First-principles data

r2SCAN+rVV10 run on SiO2 in I-42d finished: crystal density = 2.31 g cm⁻³, energy relative to competing phases = 20 meV/atom, cohesive energy = 6.54 eV per atom; vs observed: SiO2 (phase not stated): density = 2.6 g/cm³ (not fused silica), cohesive energy = 6.4428 eV per atom (enthalpy of atomisation at 298 K)
r2SCAN run on triclinic CaHgB₄O₈ in P1̄ finished: crystal density = 4.20 g cm⁻³, energy relative to competing phases = 40 meV/atom, cohesive energy = 6.00 eV per atom
r2SCAN+rVV10 run on wurtz-stannite Li₂CdSnS₄ finished: crystal density = 3.45 g cm⁻³, energy relative to competing phases = -11 meV/atom, cohesive energy = 3.55 eV per atom
r2SCAN+rVV10 run on YGaSi in P-6m2 finished: crystal density = 5.33 g cm⁻³, energy relative to competing phases = 27 meV/atom, cohesive energy = 4.79 eV per atom, D(EF) = 0.17 per eV per atom
r2SCAN+rVV10 run on hexagonal MgCuZn in P6₃/mmc finished: crystal density = 5.71 g cm⁻³, cohesive energy = 2.63 eV per atom, D(EF) = 0.264 per eV per atom
r2SCAN+rVV10 run on orthorhombic KNaLuF₅ in Ama2 finished: crystal density = 4.63 g cm⁻³, energy relative to competing phases = 62 meV/atom, cohesive energy = 5.09 eV per atom
r2SCAN run on ThAuPo in P4/nmm finished: crystal density = 12.11 g cm⁻³, energy relative to competing phases = 59 meV/atom, cohesive energy = 4.71 eV per atom, D(EF) = 0.79 per eV per atom
r2SCAN+rVV10 run on trigonal Mg₂GePBr₅ in P3m1 finished: crystal density = 3.90 g cm⁻³, energy relative to competing phases = 28 meV/atom, cohesive energy = 3.29 eV per atom
r2SCAN+rVV10 run on orthorhombic Mg₂Os(CN)₆ in Immm finished: crystal density = 1.86 g cm⁻³, energy relative to competing phases = 218 meV/atom, cohesive energy = 6.03 eV per atom
r2SCAN+rVV10 run on tetragonal LuZrReZn in P4mm finished: crystal density = 11.34 g cm⁻³, cohesive energy = 5.31 eV per atom, D(EF) = 0.74 per eV per atom
r2SCAN+rVV10 run on orthorhombic PbBr₂ finished: crystal density = 6.73 g cm⁻³, energy relative to competing phases = -393 meV/atom, cohesive energy = 3.08 eV per atom; vs observed: density = 6.69 g/cm³ (orthorhombic, 298 K), cohesive energy = 2.42 eV per atom (heats of formation)
r2SCAN+rVV10 run on orthorhombic HgIBr in Cmc2₁ finished: crystal density = 6.32 g cm⁻³, energy relative to competing phases = 6 meV/atom, cohesive energy = 1.66 eV per atom
r2SCAN run on rocksalt ScN in Fm3̄m finished: crystal density = 4.30 g cm⁻³, cohesive energy = 6.59 eV per atom; vs observed: density = 4.21 g/cm³ (cubic, theoretical density), cohesive energy = 6.7 eV per atom (rock-salt)
r2SCAN run on rhombohedral Sr₂TiO₃(TeO₃) in R3 finished: crystal density = 5.13 g cm⁻³, energy relative to competing phases = 141 meV/atom, cohesive energy = 5.40 eV per atom
r2SCAN run on CaC in Immm finished: crystal density = 2.48 g cm⁻³, energy relative to competing phases = 154 meV/atom, cohesive energy = 4.93 eV per atom, D(EF) = 0.59 per eV per atom
r2SCAN+rVV10 run on cubic Rb₂AgSbCl₆ finished: crystal density = 3.48 g cm⁻³, energy relative to competing phases = 17 meV/atom, cohesive energy = 3.07 eV per atom
r2SCAN run on triclinic CsNb₃Te₆ in P1̄ finished: crystal density = 5.43 g cm⁻³, energy relative to competing phases = 5 meV/atom, cohesive energy = 4.06 eV per atom, D(EF) = 0.28 per eV per atom
r2SCAN run on yavapaiite-type BaHf(PO₄)₂ finished: crystal density = 4.69 g cm⁻³, energy relative to competing phases = -15 meV/atom, cohesive energy = 6.26 eV per atom
r2SCAN run on hexagonal ReMnB₄ in P6̄m2 finished: crystal density = 9.29 g cm⁻³, energy relative to competing phases = 64 meV/atom, cohesive energy = 6.26 eV per atom, D(EF) = 0.22 per eV per atom
r2SCAN+rVV10 run on rhombohedral ZnSnSe₂ in R3m finished: crystal density = 5.42 g cm⁻³, energy relative to competing phases = 104 meV/atom, cohesive energy = 3.19 eV per atom
r2SCAN run on tetragonal Ra₂ZrSe₄ in I4/mmm finished: crystal density = 6.19 g cm⁻³, energy relative to competing phases = -10 meV/atom, cohesive energy = 4.69 eV per atom
PBEsol run on cubic Y₂PdPt in Fm3̄m finished: crystal density = 9.65 g cm⁻³, D(EF) = 0.57 per eV per atom
optB86b-vdW run on cubic Na₃AgBr₄ in Pm3̄m finished: crystal density = 4.06 g cm⁻³, energy relative to competing phases = 6 meV/atom
r2SCAN+rVV10 run on rhombohedral NaYSe₂ in R3̄m finished: crystal density = 4.45 g cm⁻³, energy relative to competing phases = -155 meV/atom, cohesive energy = 4.71 eV per atom